We ran r²SCAN on r²SCAN+rVV10 geometries on a surface Y atom (bonded to 5 O, and to O of the adsorbate; 1.0 Å below the adsorbate-free surface's top heavy atom; one of 3 alike) beside reacted HCOOH (split into CHO2 (on Y) and H (on O)) on bare bixbyite Y2O3(111) (coverage 0.52 per nm²) (remark: other products may be lower) and found that its Bader charge of Y (ground state) is 2.22 e, its Bader charge of Y (with the core hole, counting its charge) is 2.54 e and its range of the initial-state Y 3d5/2 shifts over the like atoms (highest less lowest) is 0.20 eV.